- PtCoO2 in R-3m, +3% biaxial strain in the (0001) plane: DFT (PBEsol) volume per atom 10.5 Å3/atom
- Y2ScGaN4 in R-3m: DFT (PBEsol) volume per atom 12.3 Å3/atom
- trigonal InGaAlP$_3$ (indium gallium aluminum phosphide) in P3m1, +1.6% uniaxial deformation along [0001]: r2SCAN+D3(BJ) volume per atom 22.1 Å3/atom
- Ge2STe in R3m: DFT (LDA) volume per atom 22.3 Å3/atom